We ran r2SCAN on PdAg5Zn6 [Immm] and found that its computed bandgap energy is 0.00 eV. We ran r2SCAN on Sr5Si2P [I4/mcm] and found that its C11 is 83.5 GPa, its C12 is 16.9 GPa, its C13 is 21.0 GPa, its C33 is 52.8 GPa, its C44 is 23.0 GPa and its C66 is 31.6 GPa. We ran r2SCAN on VCoB2 [Pnma] and found that its EFG V_zz (V) is 2.12 ×10²¹ V/m², its EFG asymmetry parameter η at the V site is 0.25, its unsigned quadrupole coupling constant (QCC) of V is 2.66 MHz, its highest V NQR frequency is 0.567 MHz, its EFG V_zz (Co) is 2.02 ×10²¹ V/m² and its EFG asymmetry parameter η at the Co site is 0.17. When Cu2ScTe3 [C2/m] is calculated with r²SCAN+rVV10, the mean Bader atomic volume of copper is 15.2 Å^3, the mean Bader atomic volume of scandium is 11.4 Å^3 and the mean Bader atomic volume of tellurium is 35.3 Å^3. When PtICl3 [C2/m] is calculated with r²SCAN+rVV10, the valence-band hole effective mass at an angle of 5° to c is 0.92 m_e, the valence-band hole effective mass at an angle of 5° to the reciprocal axis a* is 2.5 m_e and the hole effective mass along the b axis is 3.1 m_e. We ran r2SCAN on Pa2H5 [Ibam] and found that its width of the photon-energy range with hyperbolic dispersion is 0.00 eV and its average imaginary part of the interband relative permittivity (800–2500 nm) is 40. When K4LaY3Te8 [R-3m] is calculated with r²SCAN+rVV10, the mean Bader atomic volume of potassium is 22.3 Å^3, the mean Bader atomic volume of lanthanum is 23.2 Å^3, the mean Bader atomic volume of yttrium is 16.8 Å^3 and the mean Bader atomic volume of tellurium is 51.3 Å^3. When CaMg5As4 [P-3m1] is calculated with HSE06, the computed bandgap energy is 1.67 eV. We ran r2SCAN on Hf2CuSi4 [Cmcm] and found that its mean Bader atomic volume of hafnium is 13.4 Å^3, its mean Bader atomic volume of copper is 12.2 Å^3 and its mean Bader atomic volume of silicon is 17.4 Å^3. We ran r²SCAN+U on Cs2Mn(SO4)2·6H2O [P21/c] and found that its electron effective mass is 0.51 m_e. We ran r²SCAN+rVV10 on Y8AsP3Te4 [R-3m] and found that its ħω_p is 3.65 eV, its root mean square (RMS) electron velocity on the Fermi surface is 5.93 ×10⁵ m/s, its resistivity–mean free path product (ρλ) is 23.0 ×10⁻¹⁶ Ω m², its minimum plasma energy ħω_p is 2.55 eV, its plasma frequency along the direction where it is highest is 4.10 eV and its ρλ product along the best axis is 18.4 ×10⁻¹⁶ Ω m². We ran r²SCAN+U on Pb2MnTeO6 [Fm-3m] and found that its net spin moment is 0.00 Bohr magnetons per atom. When SmBrClF [R3m] is calculated with r²SCAN+rVV10, the ab-plane effective electron mass is 0.77 m_e and the electron effective mass m_e* along the c direction is 2.4 m_e. When ScIr3B3 [P63/m] is calculated with r2SCAN, the incompressibility is 184 GPa. We ran r2SCAN on CoRuP [Pnma] and found that its unsigned quadrupole coupling constant (QCC) of Ru is 49.1 MHz, its highest Ru NQR frequency is 13.4 MHz, its EFG V_zz (P) is 1.59 ×10²¹ V/m² and its EFG asymmetry parameter η at the P site is 0.52. We ran r²SCAN+rVV10 on Sn2NbCl8 [C2/m] and found that its tin 5s occupation number per atom is 1.9, its DOS-weighted average of E − E_VBM over occupied Sn 5s states is -5.74 eV, its tin 5p occupation number per atom is 1.3, its niobium 4d occupation number per atom is 3.5, its chlorine 3p occupation number per atom is 5.4 and its DOS-weighted average of E − E_VBM over occupied Cl 3p states is -3.83 eV.